| formula | space group | system | theory | remark | result |
|---|---|---|---|---|---|
| rhodium monosilicide (RhSi) | Pnma, #62 | Zn_{Si} | r²SCAN | not checked against measurements | solution energy (against bulk Zn and bulk Si) 1.42 eV |
| wurtzite ZnO alloyed with Li and Al at 16.7% and 16.7% of the cation sites, respectively | - | cell relaxed to zero stress, single Zn32Li8Al8O48 SQS, all units switched together via the layered hexagonal phase | r²SCAN | the same calculation in r2SCAN+rVV10 missed its lab check; real films switch at far lower fields | intrinsic coercive field from the path's steepest slope (forward) 15.9 MV/cm; intrinsic coercive field from the path's steepest slope (backward) 17.7 MV/cm |
| amorphous In-Ga-Zn oxide (In:Ga:Zn = 1:2:1) | - | Ga atom (bonded to 4 O at 1.84 to 1.91 Å), defect-free, quenched sample 5 | HSE06 on r²SCAN geometries | such values missed their lab check; a learned potential made the glass | quadrupole coupling C_Q of ⁷¹Ga 24.8 MHz |
| clean Co(0001) | - | ordered monolayer of the phosphonic acid C10H6F17O3P (R-PO(OH)2 → RPO3H* + ½ H2, R = 1H,1H,2H,2H-perfluorodecyl), 3.17 molecules/nm², 1 per cell | BEEF-vdW on rev-vdW-DF2 geometries | not checked against measurements; uncertain by about 0.2 μB | change in the ferromagnetic slab's spin moment on coating 0.1 μB per molecule |
| stibnite antimony(III) sulfide | Pnma, #62 | Au_{i} | r²SCAN+rVV10 with HSE06 band edges | a lower state may be missing; spin-orbit coupling matters here, and is left out; less sure for a partly filled d or f shell; a charge may not be stable | transition level above valence band (+3/+1) 0.22 eV; transition level below conduction band (+3/+1) 1.61 eV |
| alpha-Al2O3 | R-3c | Ir on Al's site, charge +1, spin 1/2, about C3 symmetry, nucleus: Ir with 6 O at 1.97 to 1.99 Å, part of the defect and with the most spin | HSE06 | transition-metal guests' couplings missed their lab check; the orbital term is left out, and may be large; the isotropic part lacks core polarization; in a test radical the isotropic part was over 25% off the all-electron value | axial ¹⁹³Ir hyperfine coupling b (A∥ = a + 2b) 22.7 MHz |
| amorphous mixed oxide of indium, gallium and zinc in the atomic proportions 1:1:4 | - | Zn atom (neighbours O at 1.94, 2.00 and 2.01 Å; H at 1.57 Å; nearest metal Zn at 2.85 Å; 1.57 Å from the defect) at an O vacancy with one H 3.6 Å away (charge -1; as H on metal; the missing O was bonded to 2 In and 2 Zn; the metals nearest to the vacant site are In at 1.8 Å, In at 2.1 Å, Zn at 2.3 Å, Zn at 2.4 Å and In at 3.5 Å) | r²SCAN | such values missed their lab check; a learned potential made the glass; it may ionize in a larger cell; metals trap two of the electrons, and in HSE06 such forms are almost never as stable as charge +1 | quadrupole coupling C_Q of ⁶⁷Zn -22.0 MHz; field-gradient asymmetry η 0.15 |
| wurtzite-type Al0.67Sc0.33N(0001) capacitor with Ti-terminated TiN(111) electrodes at zero bias | - | 8 cation planes thick, ordered alloy with zigzag chains of the rarer cation, rock-salt TiN strained to fit the film, single domain, with Si in place of all the outermost cations at its top interface, polarized away from the top interface | PBEsol on r²SCAN+rVV10 geometries | the same calculation in HSE06 missed its lab check; the electrode is strained by up to 5.6%; an interface reacted; carriers spilled into the film in r2SCAN+rVV10, so barriers and fields reflect a pinned band edge, not the interface | electron barrier (interface that the polarization points away from) -0.45 eV; electron barrier (interface that the polarization points toward) 1.63 eV; hole barrier (interface that the polarization points away from) 3.49 eV; hole barrier (interface that the polarization points toward) 1.41 eV |